According to DFT-PBEsol, cubic ordered Ga₀.₂₅Al₀.₇₅N (P-43m) (-1.5% equibiaxial strain in (111)) has an energy relative to the unstrained cell of 7.718 meV/atom and a mean in-plane stress, positive in tension of -7.537 GPa. According to DFT (LDA), Li7TaO6 (R3) (-1.2% biaxial strain in the (0001) plane) has an energy relative to the unstrained cell of 1.571 meV/atom and a mean in-plane stress, positive in tension of -2.395 GPa. According to PET-OMAD-S (machine-learned potential), BeHg3S4 (I-42m) (-1% biaxial strain in the (001) plane) has an energy relative to the unstrained cell of 0.901 meV/atom and a mean in-plane stress, positive in tension of -0.661 GPa. According to Stillinger-Weber (force field), Cd4SSeTe2 (P-42m) (+2.25% shear strain between [001] and [100]) has an energy relative to the unstrained cell of 1.449 meV/atom and a shear stress of 0.705 GPa. According to SevenNet-l3i5 (machine-learned potential), Tl2ZrF6 (P-3m1) (+3% biaxial strain in the (0001) plane) has an energy relative to the unstrained cell of 3.837 meV/atom and a mean in-plane stress, positive in tension of 1.014 GPa. According to DFT (r2SCAN), beta-hafnium molybdate (C2/c) (biaxially strained by +2% in the (001) plane, cell otherwise fixed) has an energy relative to the unstrained cell of 8.220 meV/atom and a mean in-plane stress, positive in tension of 4.864 GPa. According to PET-MAD-S 1.6+D3(BJ) (machine-learned potential), monoclinic ordered Cd₀.₂₅Hg₀.₇₅O (Pm) (biaxially strained by +2% in the (010) plane, cell otherwise fixed) has an energy relative to the unstrained cell of 6.623 meV/atom and a mean in-plane stress, positive in tension of 3.229 GPa. According to r²SCAN+D3(BJ), kawazulite (Bi₂SeTe₂) (+1.5% [1-100] uniaxial strain) has an energy relative to the unstrained cell of 1.326 meV/atom and a uniaxial stress, positive in tension of 0.865 GPa. According to DFT-PBEsol, monoclinic PTO (P2₁/m) (-1.5% equibiaxial strain in (100)) has an energy relative to the unstrained cell of 1.481 meV/atom and a mean in-plane stress, positive in tension of -1.014 GPa. According to rVV10, trigonal arsenic selenide (P-3m1) (+2.4% equibiaxial strain in (0001)) has an energy relative to the unstrained cell of 9.048 meV/atom and a mean in-plane stress, positive in tension of 2.367 GPa. At the PET-OMAD-S (machine-learned potential) level, orthorhombic AlBN₂ (Pmn2₁) (biaxially strained by +3% in the (100) plane, cell otherwise fixed) shows an energy relative to the unstrained cell of 28.56 meV/atom and a mean in-plane stress, positive in tension of 17.88 GPa. According to SevenNet-0 (machine-learned potential), tetragonal AlBCu₂S₄ (I-4) (-0.8% equibiaxial strain in (001)) has an energy relative to the unstrained cell of 0.739 meV/atom and a mean in-plane stress, positive in tension of -0.908 GPa. At the PET-MAD-S 1.6 (machine-learned potential) level, monoclinic AgLa₂Rh₂ (P2/m) (biaxially strained by +2.4% in the (001) plane, cell otherwise fixed) shows an energy relative to the unstrained cell of 13.25 meV/atom and a mean in-plane stress, positive in tension of 3.596 GPa. At the PBEsol+D3 level, rhombohedral magnesium germanium nitride (R-3m) (-1% [11-20] uniaxial strain) shows an energy relative to the unstrained cell of 1.245 meV/atom and a uniaxial stress, positive in tension of -4.307 GPa. At the DFT (r2SCAN) level, tetragonal magnesium boron nitride (P4/mmm) (+2% [001] uniaxial strain) shows an energy relative to the unstrained cell of 3.377 meV/atom and a uniaxial stress, positive in tension of 5.228 GPa. According to DFT-PBEsol, tetragonal ordered Mg₀.₅Zn₀.₅O (P-4m2) (+2% equibiaxial strain in (001)) has an energy relative to the unstrained cell of 2.541 meV/atom and a mean in-plane stress, positive in tension of 1.711 GPa. According to PET-OMAD-S (machine-learned potential), rhombohedral ordered Sc₀.₅In₀.₂₅Al₀.₂₅N (R-3m) (+1.5% equibiaxial strain in (0001)) has an energy relative to the unstrained cell of 6.760 meV/atom and a mean in-plane stress, positive in tension of 6.538 GPa. According to EAM (force field), orthorhombic Ag₅Pd (Cmmm) (+1.6% equibiaxial strain in (100)) has an energy relative to the unstrained cell of 2.074 meV/atom and a mean in-plane stress, positive in tension of 1.178 GPa. At the DFT (LDA) level, tetragonal ordered Sn₀.₅Ge₀.₅S₂ (I-4) (+4.5% equibiaxial strain in (100)) shows an energy relative to the unstrained cell of 14.10 meV/atom and a mean in-plane stress, positive in tension of 2.053 GPa. At the DFT-PBEsol level, cubic H₆LaNaRu (F-43m) (under +6.75% shear between [001] and [110]) shows an energy relative to the unstrained cell of 5.068 meV/atom and a shear stress of 2.289 GPa. At the DFT (r2SCAN) level, SnSi3 (Imm2) (-1.6% uniaxial strain along [001]) shows an energy relative to the unstrained cell of 2.586 meV/atom and a uniaxial stress, positive in tension of -2.205 GPa. According to PBEsol+SOC, CsAcF4 (P4/mmm) (+1% uniaxial strain along [001]) has an energy relative to the unstrained cell of 0.419 meV/atom and a uniaxial stress, positive in tension of 0.653 GPa. At the DFT-PBEsol level, chalcopyrite copper aluminium diselenide (+1% equibiaxial strain in (100)) shows an energy relative to the unstrained cell of 1.113 meV/atom and a mean in-plane stress, positive in tension of 0.833 GPa. According to DFT-PBEsol, monoclinic ordered Sr₀.₅Ca₀.₅AlSiO₄F (C2) (-2.25% equibiaxial strain in (010)) has an energy relative to the unstrained cell of 9.426 meV/atom and a mean in-plane stress, positive in tension of -6.262 GPa.